Simulation summary

crystal	space group	functional	remark	bulk modulus [GPa]
Mg₃Y₂Sc	P4/mmm, no. 123	r2SCAN meta-GGA	-	46
Mg2CuInSe4	I-42m	PET-OMAD-S (machine-learned potential)	-	53
Y4Te3SeF4	Cm	DFT (PBEsol)	-	63
LaAuAs	P6₃/mmc, no. 194	HSE06 hybrid DFT	-	90
Sr₂Mg₄Bi₃Sb	Amm2, no. 38	PET-OMAD-S (machine-learned potential)	-	34
ZnInGa	P4/nmm	DFT (PBEsol)	-	53
ordered Sc₀.₅In₀.₂₅Al₀.₂₅N	Cmmm, no. 65	PET-OMAD-S+D3(BJ) (machine-learned potential)	-	200
ordered TiRh₂Si₀.₅Ge₀.₅	Cmmm, no. 65	DFT (PBEsol)	doubtful: it relaxed to a cell whose proportions differ from the given one's by over 8%	234